Computed values

trigonal Sn₄TeS₇ [P3m1] was studied in evGW0@r2SCAN, where its calculated band gap equals 1.7 eV.

Within DFT-PBEsol, rhombohedral IrCoSi₄ [R3̄m] is found to have a calculated band gap of 0.0 eV.

Within DFT-HSE06, rhombohedral Ti₅Pt₄NiGe₅ [R3m] (at 6 GPa) is found to have a calculated band gap of 1.3 eV.

Within N12-SX, hexagonal AuS [P6₃/mmc] is found to have a calculated band gap of 0.0 eV.

cubic CsNa₂Sb [Fm3̄m] was studied in HSEsol, where its calculated band gap equals 1.2 eV.

C14H14Cl2N2O4Pt [C2/c] (at 6 GPa) was studied in DD-r2SCANH, where its calculated band gap equals 4.5 eV.

Within DSH, triclinic C₇H₇ClO₄ [P1̄] is found to have a calculated band gap of 5.6 eV.

Within CAM-B3LYP, monoclinic Rb₃KZn₂Pb₂ [Pm] (-2.25% biaxial strain in (001), no Poisson relaxation) is found to have a calculated band gap of 2.7 eV.

Within HSE12s, monoclinic Mn₃IrRhSe₈ [Cm] (at 4 GPa) (remark: not the ground state) is found to have a calculated band gap of 0.0 eV.

Within DFT-PBEsol, orthorhombic ZrPd₇Pt [Imm2] is found to have a calculated band gap of 0.0 eV.

triclinic C₂₀H₁₈F₂N₂O₄ [P1̄] (at 0.5 GPa) was studied in rVV10, where its calculated band gap equals 1.2 eV.

monoclinic C₆H₁₈BGaO [P2₁/c] (at 0.5 GPa) was studied in revPBE0, where its calculated band gap equals 7.9 eV.

Within SG4, tetragonal Pd₂Ge [P4/nmm] ((001) biaxial strain, ε = +2.4%) is found to have a calculated band gap of 0.0 eV.

wolframite-type MnMoO4 [P2/c] (-2.25% biaxial strain in the (001) plane, other dimensions held) was studied in LC-ωPBE, where its calculated band gap equals 6.0 eV.

ScNiLiAl [F-43m] was studied in DFT-r2SCAN, where its calculated band gap equals 0.0 eV.

triclinic CsTlIn₂ICl₃ [P1] (P1 chemical order, 45% hetero-pairs) was studied in DFT-HSE06, where its calculated band gap equals 3.2 eV.

orthorhombic YNbIr₂Sb₂ [Pmn2₁] was studied in DFT-PBEsol, where its calculated band gap equals 0.6 eV.

Within DFT-HSE06, TiW2Al5 [P4/mmm] (-0.5% uniaxial strain along [110]) is found to have a calculated band gap of 0.0 eV.

Cr₂GaC MAX phase (+2% [0001] uniaxial strain) was studied in DFT-r2SCAN, where its calculated band gap equals 0.0 eV. Experimentally, unstrained Cr2GaC (Cr2AlC type, P63/mmc) has a band gap of 0 eV (a metal, no gap).

tetragonal MgZrPd₂ [P4/mmm] was studied in PBEsol+DMFT, where its calculated band gap equals 0.0 eV.

trigonal Co₄Pd₃Ni₃ [P3m1] (-1% [112̄0] uniaxial strain) was studied in HISS, where its calculated band gap equals 0.0 eV.

Within DFT-HSE06, tetragonal V₂B [I4/mcm] (at 20 GPa) is found to have a calculated band gap of 0.0 eV.

monoclinic GePtS₃Se [Pm] was studied in SCAN+rVV10, where its calculated band gap equals 1.2 eV.

monoclinic MgZnTiO₄ [Cm] was studied in r2SCAN+rVV10, where its calculated band gap equals 2.7 eV.